BaSrNF (R3m, no. 160) | r²SCAN | hole effective mass in the ab plane: 8.2 m₀
HfMn₂Al₅ (I4/mmm, no. 139) | r²SCAN | B0: 104 GPa